First-principles data

r2SCAN gives cubic Cu$_{3}$NbO$_{6}$ [Ia-3] a bulk modulus B$_{0}$ of 180 GPa.